- monoclinic RhBa4AsBr2 (#10): r²SCAN+D3(BJ) average electron effective mass 0.52 m_e